First-principles data

## V₆Ni₁₆Si₇ G-phase
r2SCAN results
1D u_rms(V) at 298 K: 0.080 Å
1D u_rms(Ni) at 298 K: 0.064 Å
1D u_rms(Si) at 298 K: 0.066 Å

## cubic YCu₆O₈Br in Fm-3m
r2SCAN results
remark: without LO-TO splitting
maximum zone-center phonon frequency (no LO-TO splitting): 583 cm^-1

## monoclinic disodium cyanamide in C2/m, n-type conduction
r²SCAN with spin–orbit coupling results
S (300 K, doping 1e+18 cm⁻³): -447 μV/K
S (300 K, doping 1e+19 cm⁻³): -253 μV/K
S (300 K, doping 1e+20 cm⁻³): -92 μV/K
S (300 K, doping 1e+21 cm⁻³): -22 μV/K

## tetragonal CaGaAlSe₄ in P4/nbm, holes
r²SCAN with spin–orbit coupling results
S (300 K, doping 1e+18 cm⁻³): 591 μV/K
S (300 K, doping 1e+19 cm⁻³): 393 μV/K
S (300 K, doping 1e+20 cm⁻³): 204 μV/K
S (300 K, doping 1e+21 cm⁻³): 59 μV/K

## Mg2(BO3)F in Pnma, at 600 K
r2SCAN results
50% thermal conductivity accumulation frequency: 114 cm^-1
90% thermal conductivity accumulation frequency: 305 cm^-1

## CsEuSiS4 in P212121, at 300 K
r²SCAN+rVV10 results
median phonon mean free path for heat conduction: 19 nm
κ-weighted median phonon speed: 1.6 km/s
median lifetime of heat-carrying phonons: 11 ps

## orthorhombic Ce₂(CN₂)NCl in Cmmm, 300 K
r2SCAN results
grain-interior phonon thermal conductivity parallel to a at 100 nm grain size: 1.5 W/m·K
grain-interior phonon thermal conductivity parallel to b at 100 nm grain size: 1.6 W/m·K
grain-interior phonon thermal conductivity parallel to c at 100 nm grain size: 4.0 W/m·K

## Ba3Lu4O9 in R32, holes
r²SCAN with spin–orbit coupling results
remark: The holes are so heavy that they may hop rather than move in bands, which the calculation assumes
maximum power factor divided by relaxation time at 300 K: 6.2 ×10¹⁰ W/(m K² s)
maximum power factor divided by relaxation time at 600 K: 9.2 ×10¹⁰ W/(m K² s)
maximum power factor divided by relaxation time at 900 K: 10 ×10¹⁰ W/(m K² s)